Calculated properties

- SiI4 adsorbed on Si(111), with one H on each top Si atom, coverage 0.87 per nm², intact: r2SCAN+rVV10 shortest nonbonded distance from I of the adsorbed species to H of the substrate surface 3.30 Å, maximum adsorption-induced I–Si bond length change 0.003 Å